We ran r²SCAN on the Mg2GaSbN4(230) surface [#31] and found that its surface energy is 1.47 J/m2. We ran r²SCAN on the Ta2AlC MAX phase(10-10) surface [#194] and found that its surface energy is 2.25 J/m2. When the Ac4N3(01-18) surface [#166] is calculated with r²SCAN, the surface energy is 0.63 J/m2. When the (02-21) surface of Mg3MnNi8 [R3m] is calculated with r²SCAN, the surface energy is 1.92 J/m2. We ran r²SCAN on the (110) surface of Sc5SbTe4 [I4/m] and found that its surface energy is 0.54 J/m2. We ran r2SCAN+rVV10 on the Ag2SiTe2Se(101) surface [#36] and found that its surface energy is 0.35 J/m2. When the (110) surface of Cs2SnSe3 [C2/m] is calculated with r2SCAN+rVV10 (remark: perhaps lowered by a distortion), the surface energy is 0.21 J/m2. We ran GGA-PBEsol on the (010) surface of Tb2Co3Ge5 [Ibam] and found that its surface energy is 1.33 J/m2. We ran r²SCAN on the B1 ScP(100) surface and found that its surface energy is 0.84 J/m2. When the Tb2Co2In(111) surface [#65] is calculated with r²SCAN, the surface energy is 1.33 J/m2. When a (100) slab of guanajuatite (Bi2Se3) is calculated with r2SCAN+rVV10, the surface energy is 0.25 J/m2. We ran r²SCAN on the Zn2SeS(01-18) surface [#160] and found that its surface energy is 0.47 J/m2. We ran r²SCAN on the Ga4As3P(311) surface [#215] and found that its surface energy is 0.95 J/m2. We ran r²SCAN on the (12-1) surface of ZrVO4 [C2/c] and found that its surface energy is 1.14 J/m2. When the ScHf3N2(20-21) surface [#164] is calculated with r²SCAN, the surface energy is 1.64 J/m2. We ran r²SCAN on the V6RhCu(211) surface [#200] and found that its surface energy is 2.93 J/m2.